First-principles data

compound & case & theory & remark & result \\
\hline
a-Al$_{2}$O$_{3}$ slab with 7.2 surface OH per nm² & reaction OH* + nPrCOOH → C4H7O2* + H2O (nPrCOOH = butanoic acid), simulation cell cross-section 1.11 nm² & r²SCAN+rVV10 & one patch of a glass that a learned potential made; the slab has a lower form & H-O distance at the transition state (a bond that the reaction forms) 1.52 Å; Al-O distance at the transition state (a bond that the reaction forms) 2.65 Å; O-H distance at the transition state (a bond that the reaction breaks) 1.03 Å; Al-O distance at the transition state (a bond that the reaction breaks) 1.76 Å; lower bound on the transition state's imaginary frequency 75 cm-1 \\
methylated amorphous SiO2 (a model of SiOCH), with 2.8 Si-CH3 and 1.4 OH per nm², carrying the product of O-H* + Ru(EtCp)2 → O-Ru(EtCp)* + EtCpH & reaction Ru(EtCp)* + H2 → RuH(EtCp)* + H* (with that H on an atom that held the fragment), 1.45 nm² cell & r²SCAN+rVV10 & one patch of a glass that a learned potential made; the precursor's own reaction is doubtful; the slab may have a lower form & H-O distance at the transition state (a bond that the reaction forms) 1.17 Å; Ru-H distance at the transition state (a bond that the reaction forms) 1.76 Å; H-H distance at the transition state (a bond that the reaction breaks) 1.14 Å; lower bound on the transition state's imaginary frequency 928 cm-1; zero-point correction to the transition-state energy (relative to the separated reactants) 0.07 eV \\
a-HfO$_{2}$ slab with 6.7 surface OH per nm² & reaction O-H* + SiPh(OMe)3 → O-SiPh(OMe)2* + MeOH (SiPh(OMe)3 = trimethoxy(phenyl)silane), simulation cell cross-section 1.19 nm² & r²SCAN+rVV10 & one patch of a glass that a learned potential made; the saddle covers only part of the step & H-O distance at the transition state (a bond that the reaction forms) 1.21 Å; Si-O distance at the transition state (a bond that the reaction forms) 1.69 Å; O-H distance at the transition state (a bond that the reaction breaks) 1.21 Å; Si-O distance at the transition state (a bond that the reaction breaks) 1.86 Å; lower bound on the transition state's imaginary frequency 403 cm-1; zero-point correction to the transition-state energy (relative to the separated reactants) -0.03 eV \\